{"compound": "Pb4GaTaO8", "space_group": "Cmmm, no. 65", "system": "at 6 GPa", "method": "PBEsol", "average electron effective mass [m_0]": 0.32}
{"compound": "C10H20MgO12", "space_group": "P-1", "system": "at 1 GPa", "method": "LDA", "average electron effective mass [m_0]": 1.96}
{"compound": "C20H16Br2", "space_group": "P-1, no. 2", "system": "-0.75% biaxial strain in the (001) plane", "method": "r2SCAN+rVV10", "average electron effective mass [m_0]": 1.47}
{"compound": "MgCu2SiSe4", "space_group": "Pmn21, no. 31", "system": "+0.5% uniaxial strain along [010]", "method": "r2SCAN", "average electron effective mass [m_0]": 0.17}
{"compound": "MoO3-II", "space_group": "P21/m", "system": "+1.5% shear strain between [100] and [010]", "method": "rev-vdW-DF2", "remark": "doubtful: two programs disagree under rev-vdW-DF2", "average electron effective mass [m_0]": 0.99}
{"compound": "lithium trisilicate (Li2Si3O7)", "space_group": "Pbcm, no. 57", "system": "+1.6% uniaxial strain along [100], other dimensions held", "method": "PBEsol", "average electron effective mass [m_0]": 0.55}
{"compound": "Ba4Bi2S", "space_group": "I4/mmm, no. 139", "method": "HSE06", "remark": "doubtful: two programs disagree under PBEsol", "average electron effective mass [m_0]": 0.12}
{"compound": "Ag2Zn2AlGaSe6", "space_group": "P1", "system": "-3% uniaxial strain along [010]", "method": "r2SCAN+D3(BJ)", "average electron effective mass [m_0]": 0.13}